The (010) surface of Au4Sn2Bi3 (space group C2/m) (8.4 Å film) was studied in r²SCAN, where its work function φ equals 4.40 eV.